formula, case, method, remark, result
the reaction CH3CH2I* → CH2CH2I* + H* on Ru(0001) precovered with 2.0 CH2CHCHCH2 per nm², 1.02 nm² cell, optB88-vdW//rev-vdW-DF2, the same calculation in rev-vdW-DF2 missed its lab check on clean surfaces' barriers; the saddle is mainly another motion than the bond's breaking; further bonds break past the saddle; the top lies below the separated reactants or products, activation barrier from the adsorbed reactant 0.18 eV
reaction Ir(C2H4)2(Cp)* → Ir(C2H4)(Cp)* + C2H4* on Ir(111) precovered with 3.7 NH per nm², supercell area of 1.61 nm², RPBE//rev-vdW-DF2, "the layer has a lower arrangement that the search missed; the search may have missed a lower arrangement of the layer; a lower path, on which other bonds change too, may exist; DFT didn't follow the whole path", activation barrier from the adsorbed reactant 2.36 eV; energy of the transition state relative to the gas-phase reactant 2.45 eV